{"compound": "LaRhC2", "space_group": "Amm2, No. 38", "method": "r2SCAN+rVV10", "formation energy from the elements [eV/atom]": -0.43}
{"compound": "NaLi2H3", "space_group": "P-3m1, No. 164", "method": "DFT-r2SCAN", "formation energy from the elements [eV/atom]": -0.37}
{"compound": "CaCuScS3", "space_group": "Cmcm, No. 63", "method": "DFT-r2SCAN", "formation energy from the elements [eV/atom]": -1.81}
{"compound": "Y2Zr3O9", "space_group": "P1, No. 1", "method": "DFT-r2SCAN", "formation energy from the elements [eV/atom]": -3.82}
{"compound": "Na2LiTl2", "space_group": "I4/mmm, No. 139", "method": "DFT-r2SCAN", "formation energy from the elements [eV/atom]": -0.16}
{"compound": "HfAl4", "space_group": "I4/m", "method": "DFT-r2SCAN", "formation energy from the elements [eV/atom]": -0.20}
{"compound": "HfFe4P12", "space_group": "Im-3", "method": "DFT-r2SCAN", "formation energy from the elements [eV/atom]": -0.43}
{"compound": "Cs2TlIrBr6", "space_group": "P-3m1, No. 164", "method": "DFT-r2SCAN", "formation energy from the elements [eV/atom]": -1.19}
{"compound": "Cs2PbO3", "space_group": "Cmcm, No. 63", "method": "DFT-HSE06", "formation energy from the elements [eV/atom]": -1.14}
{"compound": "Au2SO4", "space_group": "I41/a, No. 88", "method": "r2SCAN+rVV10", "formation energy from the elements [eV/atom]": -0.72}
{"compound": "CuTe2I", "space_group": "P1", "method": "HSE06+D3", "formation energy from the elements [eV/atom]": -0.09}
{"compound": "BaAlSi", "space_group": "P-6m2, No. 187", "method": "DFT-r2SCAN", "formation energy from the elements [eV/atom]": -0.47}